At the PBEsol level, Zn/Ge co-doped zinc-blende GaN (25% Zn and 25% Ge, as fractions of cation sites) (cell and ions relaxed to zero stress, single Ga24Zn12Ge12N48 SQS cell) (remark: not checked against measurements) shows an energy relative to the wurtzite phase of -1.0 meV per formula unit. According to r²SCAN, (Zn, Si)-codoped Al0.67Sc0.33N in the rocksalt structure (2.08% and 2.08% of cation sites, respectively) (cell and ions relaxed to zero stress, single Al30Sc16SiZnN48 SQS cell) (remark: the same calculation in r2SCAN+rVV10 missed its lab check) has an energy relative to the wurtzite phase of 169.1 meV per formula unit.